cadmium metastannate [C2/m, No. 12]
functional: DFT-LDA
electron effective mass: 0.18 m_e